crystal & symmetry & case & theory & result \\
\hline
ScNbMoGa & P4mm & - & PBEsol & bulk modulus 133 GPa \\
cesium hexafluoroiodate(V) & R3̄ & +2% biaxial strain in the (10-10) plane & evGW0@r²SCAN & calculated smallest direct gap 7.446 eV \\
PtS₂Cl₂ & C2/m & +1.6% uniaxial strain along [010] & vdW-DF-cx & lowest optical phonon at the zone centre (negative if imaginary) 106.5 cm⁻¹ \\
ZrRhNiCu & Pmmm & +3% uniaxial strain along [001] & PBEsol & lowest optical phonon at the zone centre (negative if imaginary) 146.8 cm⁻¹ \\